{"compound": "IrS2", "space_group": "P42/mnm", "method": "GGA-PBE", "D_calc [g cm⁻³]": 7.925, "nearest-neighbor distance averaged over all atoms [Å]": 2.344, "cell length a [Å]": 5.373, "lattice parameter c [Å]": 3.721, "average distance from the S site to its 3 nearest neighbors [Å]": 2.356, "lab value": "IrS2 (orthorhombic, Pnma): density 8.43 g/cm³"}
{"compound": "ScSb3STe5", "space_group": "No. 160", "method": "PBE+D3(BJ)", "D_calc [g cm⁻³]": 6.160, "nearest-neighbor distance averaged over all atoms [Å]": 2.910, "cell length a [Å]": 4.152, "lattice parameter c [Å]": 58.51, "average distance from the Sc site to its 6 nearest neighbors [Å]": 2.922}
{"compound": "CaPbAl4Se8", "space_group": "No. 89", "method": "GGA-PBE", "D_calc [g cm⁻³]": 4.440, "nearest-neighbor distance averaged over all atoms [Å]": 2.533, "cell length a [Å]": 7.690, "lattice parameter c [Å]": 6.243, "average distance from the Se site to its 2 nearest neighbors [Å]": 2.423}
{"compound": "BaNi2GeAs", "space_group": "No. 12", "system": "C2/m ordered phase, 56% dissimilar pairs", "method": "GGA-PBEsol", "D_calc [g cm⁻³]": 6.840, "nearest-neighbor distance averaged over all atoms [Å]": 2.504, "cell length a [Å]": 12.00, "length of lattice vector b [Å]": 4.155, "lattice parameter c [Å]": 8.490, "cell angle beta (conventional cell) [deg]": 112.7}
{"compound": "ordered W0.75Mo0.25", "space_group": "No. 12", "system": "R-3m ordering", "method": "GGA-PBEsol", "D_calc [g cm⁻³]": 17.23, "nearest-neighbor distance averaged over all atoms [Å]": 2.725}
{"compound": "In", "space_group": "I4/mmm", "system": "at 2 GPa", "method": "GGA-PBE", "D_calc [g cm⁻³]": 7.277, "nearest-neighbor distance averaged over all atoms [Å]": 3.303, "volume strain ε_V [%]": -4.779, "lab value": "In (face-centred tetragonal, I4/mmm) at ambient pressure: density 7.3 g/cm³ (293.2 K)"}
{"compound": "Ag2ClF", "space_group": "No. 123", "method": "r²SCAN", "D_calc [g cm⁻³]": 6.206, "nearest-neighbor distance averaged over all atoms [Å]": 2.544, "cell length a [Å]": 3.769, "lattice parameter c [Å]": 5.089, "average distance from the Ag site to its 6 nearest neighbors [Å]": 2.625}
{"compound": "ordered AlP0.5As0.5", "space_group": "No. 8", "method": "GGA-PBEsol", "D_calc [g cm⁻³]": 3.065, "nearest-neighbor distance averaged over all atoms [Å]": 2.392, "cell length a [Å]": 13.07, "length of lattice vector b [Å]": 3.944, "lattice parameter c [Å]": 6.825, "cell angle beta (conventional cell) [deg]": 100.1}
{"compound": "InSn", "space_group": "No. 194", "method": "GGA-PBEsol", "D_calc [g cm⁻³]": 6.933, "nearest-neighbor distance averaged over all atoms [Å]": 3.043, "cell length a [Å]": 4.447, "lattice parameter c [Å]": 6.533, "minimum distance from Sn to any other atom [Å]": 3.043}
{"compound": "CoSe", "space_group": "P63/mmc", "method": "GGA-PBEsol", "D_calc [g cm⁻³]": 8.181, "nearest-neighbor distance averaged over all atoms [Å]": 2.418, "cell length a [Å]": 3.555, "lattice parameter c [Å]": 5.115, "average distance from the Co site to its 6 nearest neighbors [Å]": 2.418, "lab value": "density 7.56 g/cm³ (freboldite, X-ray density), a = 3.59, c = 5.27 Å (NiAs type)"}
{"compound": "Al", "space_group": "No. 167", "method": "r²SCAN", "D_calc [g cm⁻³]": 2.756, "nearest-neighbor distance averaged over all atoms [Å]": 2.776, "cell length a [Å]": 9.047, "lattice parameter c [Å]": 5.505, "average distance from the Al site to its 4 nearest neighbors [Å]": 2.779, "lab value": "Al (fcc, Fm-3m): density 2.7 g/cm³"}
{"compound": "ordered PtS1.25Se0.75", "space_group": "No. 8", "method": "GGA-PBEsol", "D_calc [g cm⁻³]": 7.542, "nearest-neighbor distance averaged over all atoms [Å]": 2.402, "cell length a [Å]": 12.20, "length of lattice vector b [Å]": 7.308, "lattice parameter c [Å]": 7.037, "cell angle beta (conventional cell) [deg]": 124.2}
{"compound": "SnCSi2O8", "space_group": "Immm", "method": "GGA-PBEsol", "D_calc [g cm⁻³]": 4.913, "nearest-neighbor distance averaged over all atoms [Å]": 1.691, "cell length a [Å]": 5.412, "length of lattice vector b [Å]": 5.987, "lattice parameter c [Å]": 6.570, "average distance from the C site to its 6 nearest neighbors [Å]": 1.755}
{"compound": "ordered ZnS0.5Te0.5", "space_group": "No. 115", "method": "GGA-PBEsol", "D_calc [g cm⁻³]": 5.177, "nearest-neighbor distance averaged over all atoms [Å]": 2.426, "cell length a [Å]": 4.048, "lattice parameter c [Å]": 5.684, "average distance from the Zn site to its 4 nearest neighbors [Å]": 2.477}
{"compound": "SrSO3", "space_group": "No. 11", "method": "GGA-PBEsol", "D_calc [g cm⁻³]": 4.006, "nearest-neighbor distance averaged over all atoms [Å]": 1.753, "cell length a [Å]": 4.403, "length of lattice vector b [Å]": 5.250, "lattice parameter c [Å]": 6.256, "cell angle beta (conventional cell) [deg]": 106.0, "lab value": "SrSO3 (orthorhombic): density 3.9 g/cm³"}
{"compound": "L12 FeNi3", "system": "uniaxial strain ε = +1% along [001]", "method": "GGA-PBEsol", "D_calc [g cm⁻³]": 9.053, "nearest-neighbor distance averaged over all atoms [Å]": 2.457, "smallest first-neighbour distance of iron [Å]": 2.457, "first-shell Fe bond distance (max.) [Å]": 2.474, "average strain perpendicular to the loading direction [%]": -0.347}